{"compound": "GeHfTe4", "space_group": "Cmc21", "method": "HSE06", "calculated layer band gap [eV]": 1.33}
{"compound": "Br2La2Pb", "space_group": "P-3m1", "method": "HSE06", "calculated layer band gap [eV]": 0.58}
{"compound": "F2O6P2Zr", "space_group": "P-3m1", "method": "r2SCAN+rVV10", "calculated layer band gap [eV]": 4.89}
{"compound": "BrHILa", "space_group": "R3m", "method": "HSE06", "calculated layer band gap [eV]": 4.51}